Calculated properties

SOGGA predicts that ZnRuGa (Pmmm) (on the lattice of MgRuGa) has a lowest zone-center optical phonon frequency (negative if imaginary) of 101.6 cm⁻¹.
AM05 predicts that zincblende AlSb has a computed minimum direct band gap of 1.507 eV. In the lab, AlSb (F-43m) shows a smallest direct gap of 2.22 eV (300 K, optical).
OFR2 gives Ca2PtPd (Fm-3m) an E_f of -0.74 eV/atom.
r²SCAN predicts that RbLaS2 (P-3m1) has a calculated density of 3.836 g/cm^3, a mean NN distance of 3.048 Å, a cell length a of 4.270 Å, a c-axis lattice parameter of 7.910 Å and a mean distance between the lanthanum site and the 6 closest atoms of 2.919 Å.
HSE gives CsK2LiCl4 (Cmmm) an E_f of -1.96 eV/atom.
LAK gives GaY2BP4 (Pm) (remark: doubtful: it includes the strain energy of another functional's geometry) an E_f of -0.69 eV/atom.
r²SCAN predicts that fcc Ru has a compression modulus of 335 GPa. Measurements on Ru (P63/mmc) find a bulk modulus of 320.8 GPa (298 K, isothermal).
r²SCAN gives ordered MoSi0.5Ge0.5 (Amm2) a calculated density of 8.260 g/cm^3, a mean NN distance of 2.471 Å, a cell length a of 4.218 Å, a lattice constant b of 3.100 Å, a c-axis lattice parameter of 9.000 Å and a mean distance between the molybdenum site and the 7 closest atoms of 2.596 Å.
HSE predicts that Y6WO12 (R-3) has a computed band gap of 4.56 eV.
r²SCAN predicts that AuCd-type MoPt (+2.4% shear strain between [010] and [001]) has a mean NN distance of 2.729 Å, a minimum distance from Pt to its nearest neighbors of 2.729 Å and a distance from Pt to its farthest first-shell neighbor of 2.858 Å.
SOGGA gives Mg3Cu2Se5 (R-3m) an E_f of -0.65 eV/atom.
r²SCAN gives Cu2ZnBr4 (I-42m) a lowest zone-center optical phonon frequency (negative if imaginary) of 50.23 cm⁻¹, a mean electronic dielectric constant ε∞ of 4.196 and a n_avg (long-wavelength limit, mean over directions) of 2.048.